formula  symmetry  method  B0 [GPa]
ZnNi2Sc3  P4/mmm, #123  PET-OMat-S (machine-learned potential)  91
In2YKI6  R3, #146  PBEsol  12
MnTi3  Immm, #71  PBEsol  145
CuBSSe  I212121  PET-OMat-S (machine-learned potential)  99
RuRh3  P-6m2  PBEsol  306
GaPd2La  P63/mmc, #194  PBEsol  98
Al3WTi2  P-3m1, #164  PBEsol  143
Ga3InS4Te2  Cm, #8  PBEsol  24